## BaZnO (barium zinc oxide) in P3m1
r2SCAN results
density: 5.78 g/cm3
E_compound − E_competing phases: 120 meV/atom
cohesive energy of the solid: 3.86 eV atom⁻¹
total DOS at the Fermi energy: 0.12 per eV per atom

## B-V2O5 in C2/c
G0W0 from r2SCAN results
calculated spin-orbit-corrected G0W0 minimum direct gap: 2.62 eV
calculated G0W0+SOC direct–fundamental gap difference: 0.16 eV

## Mo2NF3 in Amm2, (031) surface
r2SCAN+U results
remark: may be polar
surface formation energy: 0.64 J/m2

## Sr2LaO3 (strontium lanthanum oxide) in P-3m1
r2SCAN results
calculated band-gap energy: 0.00 eV